Calculated properties

Within SOGGA11, BaCa3Sr4Cd8 (R3m) (remark: doubtful) is found to have an electronic density of states near the Fermi level (within about 0.4 eV) of 0.789 states/eV per atom.

Zn substituting for Al in WAlO4 (C2/m) (1 in 8) was studied in DFT-HSE06, where its calculated max. energy gap near EF equals 1.277 eV and its calculated E_LUMO − E_HOMO equals 0.000 eV.

Within DFT-PBEsol, TaNbMo5P7 (P3m1) is found to have an electronic density of states near the Fermi level (within about 0.4 eV) of 0.420 states/eV per atom.

Within DFT-HSE06, the (100) face of ZrS (P4/nmm) (8.9 Å slab) is found to have a work function Φ of 3.1 eV.

A neutral Ni vacancy (V_Ni) (site 1 of 5) in Ni7Sn8 (P2/m) (30-atom simulation cell, Ni-rich chemical potentials) was studied in DFT-PBEsol, where its formation enthalpy equals 0.4 eV.

Hf2Zr4Pt3AuNi2Al6 (Cm) was studied in DFT-r2SCAN, where its cell volume per atom equals 17 Å³ per atom.

A neutral native O interstitial (O_i) in Y3O (P6_322) (24-atom simulation cell, Y-rich chemical potentials) was studied in DFT (LDA) (remark: doubtful: it includes the strain energy of another functional's geometry), where its formation enthalpy equals -0.1 eV.

The (001) surface of KHgSe (C2/m) (7.2 Å film) was studied in rSCAN, where its EA equals 2.4 eV.

A neutral N vacancy (V_N) (site 3 of 3) in Ta3W2N5 (P-6m2) (40-atom simulation cell, with respect to the elemental phases) was studied in DFT-r2SCAN, where its formation enthalpy equals 4.0 eV.

Within DFT-HSE06, the (100) face of LaAuZn2In (I-4m2) (6.5 Å slab) is found to have a calculated band-gap energy of 0.0 eV.

Within HSEsol, the (10-10) face of EuHgPb (P6_3mc) (4.3 Å slab) is found to have a calculated band-gap energy of 0.0 eV.

The (100) face of CrFe2Rh (I4/mmm) (3.6 Å slab) was studied in DFT-PBEsol, where its work function Φ equals 4.7 eV.

Rh substituting for Co (Rh_Co) in Ir7Co (Fm-3m) (1 of 4 replaced) was studied in DFT-PBEsol, where its electronic density of states near the Fermi level (within about 0.4 eV) equals 1.090 states/eV per atom, its spin polarization around the Fermi energy equals 5.09 % and its largest single-site spin moment (m_max) equals 1.315 μ_B.

Within DFT-PBEsol, a neutral F vacancy (site 2 of 2) in a sheet of ReOF2 (32-atom cell, from the pure elements) is found to have a formation enthalpy of 4.0 eV.

Within MACE-MPA-0 (machine-learned potential), LaAg4Al2 (I4/mmm) is found to have a c44 of 22.47 GPa, a Voigt-Reuss-Hill Poisson ratio ν_VRH of 0.360, a polycrystalline longitudinal elastic wave velocity vl of 3.851 km/s, an isotropic aggregate VS of 1.798 km/s and a Debye temperature derived from elastic moduli of 223.3 K.

Within DFT (LDA), Bi2In2Te5S (Pm) is found to have a cell volume per atom of 30 Å³ per atom.